Simulation summary

With GGA-PBEsol, we obtain for neutral manganese on the magnesium site (Mn_Mg) in intermetallic MgMnPd6 (I4mm, #107) (32-atom cell) a N(E) within ~0.4 eV of E_F of 0.884 states/eV per atom, a spin polarisation in the vicinity of the Fermi level of 9.52 %, a total magnetization of the cell of 22.86 μ_B and a highest spin moment of any atom of 3.940 μ_B. Calculations on intermetallic Pt5Cu3 (R-3m, #166) with DFT-LDA yield a N(E) within ~0.4 eV of E_F of 0.770 states/eV per atom. Calculations on W substituting for Mo in A15 Mo3Ge (Pm-3n) (1 in 24) with BLYP yield a N(E) within ~0.4 eV of E_F of 0.517 states/eV per atom. With GGA-PBEsol, we obtain for Sc5As4Se (I4/m, #87) a N(E) within ~0.4 eV of E_F of 0.264 states/eV per atom. With r²SCAN, we obtain for manganese-site antimony (Sb_Mn) in L21 MnCo2Al (1 in 8) a N(E) within ~0.4 eV of E_F of 0.640 states/eV per atom, a spin polarisation in the vicinity of the Fermi level of 26.37 %, a total magnetization of the cell of 31.05 μ_B and a highest spin moment of any atom of 3.045 μ_B. Calculations on Pd substituting for Sb in Cu3SbSe4 (I-42m) (1 in 4) with GGA-PBEsol yield a N(E) within ~0.4 eV of E_F of 0.450 states/eV per atom. With HSE, we obtain for Ti6Ge2Si (P31m, #157) a N(E) within ~0.4 eV of E_F of 0.442 states/eV per atom. Calculations on intermetallic PuIn3 (Pm-3m, #221) with BEEF-vdW yield a N(E) within ~0.4 eV of E_F of 1.515 states/eV per atom and a highest spin moment of any atom of 5.489 μ_B. Calculations on Mg2Sn5 (P4/mbm) with r²SCAN (remark: doubtful) yield a N(E) within ~0.4 eV of E_F of 0.423 states/eV per atom. With r²SCAN, we obtain for intermetallic Ta2Pt9Al (P4/mmm, #123) a N(E) within ~0.4 eV of E_F of 0.593 states/eV per atom. With GGA-PBEsol, we obtain for Ba2Mg2Ag2AlGa (Pm, #6) a N(E) within ~0.4 eV of E_F of 0.647 states/eV per atom and a ΔH_mix relative to BaMgAgGa (R3m) and BaMgAgAl (R3m) of 0.196 meV atom⁻¹. Calculations on intermetallic Mg6CoSn2 (P-62m, #189) with r²SCAN yield a N(E) within ~0.4 eV of E_F of 0.433 states/eV per atom. With optB88-vdW, we obtain for magnesium-site cadmium (Cd_Mg) (next to 4 Au, 4 Ir and 6 Mg) in intermetallic Mg3IrAu2 (P4/mmm, #123) (1 in 12) a N(E) within ~0.4 eV of E_F of 0.305 states/eV per atom. With SOGGA11, we obtain for the cobalt iridium platinum silicide CoIr3Pt4Si4 (I-42m, #121) a N(E) within ~0.4 eV of E_F of 0.587 states/eV per atom and a ΔH_mix relative to CoPtSi (P4/nmm) and IrPtSi (P4/nmm) of 0.890 meV atom⁻¹. With vdW-DF2, we obtain for MoNi2Si3 (Pmc21) a N(E) within ~0.4 eV of E_F of 0.335 states/eV per atom. With DFT-LDA, we obtain for a neutral missing silver atom (v_Ag) in intermetallic Ag4SnBi (F-43m, #216) (24-atom cell) a N(E) within ~0.4 eV of E_F of 0.359 states/eV per atom. Calculations on a neutral missing osmium atom (v_Os) in lead osmium oxide PbOsO3 (I41/amd, #141) (40-atom cell) with r²SCAN yield a N(E) within ~0.4 eV of E_F of 0.573 states/eV per atom. Calculations on intermetallic HfPd5Zn (P4/mmm, #123) with r2SCAN+SOC yield a N(E) within ~0.4 eV of E_F of 0.486 states/eV per atom. With HSEsol, we obtain for Sc3Hf3MnTeSe (P-6, #174) a N(E) within ~0.4 eV of E_F of 0.522 states/eV per atom, a spin polarisation in the vicinity of the Fermi level of -6.42 % and a highest spin moment of any atom of 2.789 μ_B. With rMS-RPBEl, we obtain for intermetallic Ca2AgGa3Al4 (C222, #21) a N(E) within ~0.4 eV of E_F of 0.274 states/eV per atom. With r²SCAN, we obtain for niobium-site zirconium (Zr_Nb) in intermetallic NbWCo4 (P-3m1, #164) (1 in 6) a N(E) within ~0.4 eV of E_F of 1.421 states/eV per atom. Calculations on NaAgTe2O7 (Imma, #74) with GGA-PBEsol yield a N(E) within ~0.4 eV of E_F of 0.177 states/eV per atom and a ΔH_mix relative to Ag2Te2O7 (Imma) and Na2Te2O7 (Imma) of -4.149 meV atom⁻¹. Calculations on Li8IrO6 (R-3) with HSE yield a N(E) within ~0.4 eV of E_F of 0.002 states/eV per atom and a highest spin moment of any atom of 0.626 μ_B. With r²SCAN, we obtain for sulfur-site oxygen (O_S) in scandium indium sulfide Sc2InS4 (I41/amd, #141) (1 in 16) a N(E) within ~0.4 eV of E_F of 0.305 states/eV per atom.